{"compound": "α-cristobalite SiO2(101) with 4.9 single silanols per nm²", "system": "band of the Ge-O stretch of OH bonded to Ge (one mode per cell) at the reacting site before the step Ge-O-H* + HfCl4 → Ge-O-HfCl3* + HCl (earlier: GeCl4 binds at O-H and loses Cl as HCl, then H2O replaces the grafted group's Cl with OH, releasing HCl (three times)), 1.6 nm² cell", "method": "PBEsol", "remark": "not checked against measurements; rough, from few k-points", "infrared intensity (per cell, summed over both in-plane directions) [km/mol]": 15}